Within PBE+D3(BJ), WSTe in P-6m2, #187 is found to have a cell parameter a of 3.313 Å, a c-axis lattice parameter of 12.97 Å, a density of 9.252 g/cm³ and an average nearest-neighbor distance of 2.572 Å.
Within r2SCAN, TaNbO5 in Pmc21 (-2.25% biaxial strain in the (001) plane) is found to have a cell parameter a of 3.478 Å, a lattice constant b of 11.79 Å, a c-axis lattice parameter of 5.640 Å, a density of 5.080 g/cm³, an average nearest-neighbor distance of 1.853 Å and a minimum first-shell distance around Ta of 1.822 Å.